Simulation summary

When Rh4MnSc3 in R-3m is calculated with r2SCAN+SOC, the spin magnetisation is 0.42 T. When Ni4MnMg in F-43m is calculated with r2SCAN+SOC, the spin magnetisation is 0.94 T. We ran r2SCAN+SOC on MgEuH4 in Cmc2_1 and found that its spin magnetisation is 1.16 T. We ran r2SCAN+SOC on Co6Sc3Si2 in Im-3m and found that its spin magnetisation is 0.51 T. When ZnRuMnV in F-43m is calculated with r2SCAN+SOC, the spin magnetisation is 0.45 T. We ran r2SCAN+SOC on Fe2V3 in P4/mmm and found that its spin magnetisation is 0.25 T. We ran r2SCAN+SOC on MnNi9Si2 in P4/mmm and found that its spin magnetisation is 0.61 T. We ran r2SCAN+SOC on Ni9FeGe2 in P4/mmm and found that its spin magnetisation is 0.56 T. We ran r2SCAN+SOC on Fe4NbTi in F-43m and found that its spin magnetisation is 1.05 T. We ran r2SCAN+SOC on K2MoF6 in P-3m1 and found that its spin magnetisation is 0.17 T. When TaMoFe4 in F-43m is calculated with r2SCAN+SOC, the spin magnetisation is 1.43 T. We ran r2SCAN+SOC on Cr2Fe21B6 in Fm-3m and found that its spin magnetisation is 1.71 T.